DFT (PBEsol) gives Ti substituting for Si at the coincidence interface of C54 TiSi2(001) with Ru(0001) (one antisite atom per 0.79 nm², matched at 1:3 surface cells, rotated by 29.9°, Ru strained by 2% and 1.4%, with a the shortest axis and c the longest) (remark: not checked against measurements; an idealized interface, with no sites tried inside the Ru) an E<sub>seg</sub>,min (from a substitutional site in bulk TiSi<sub>2</sub>, negative if bound) of -0.77 eV.